| compound | symmetry | method | wire-grid extinction ratio at 365 nm [dB] | wire-grid transmittance at 365 nm [%] |
|---|---|---|---|---|
| Sr<sub>3</sub>Zn<sub>2</sub>Ga<sub>3</sub> intermetallic | Cmcm | Meep, on r²SCAN | 24.8 | 66 |